Computed values

With r²SCAN+rVV10, we obtain for the reaction SiH2Cl2(g) → SiHCl2* + H* (dissociative adsorption; SiHCl2 goes to the C atom and H to the Si atom) at an atom of a step's edge and a top atom bonded to it (bare C and bare Si) on otherwise H-covered 4H-SiC(0001) with bilayer steps (2.62 nm² cell) a Si-C distance at the transition state (a bond that the reaction forms) of 2.79 Å, a H-Si distance at the transition state (a bond that the reaction forms) of 1.77 Å, a Si-H distance at the transition state (a bond that the reaction breaks) of 1.58 Å and a lower bound on the transition state's imaginary frequency of 117 cm-1.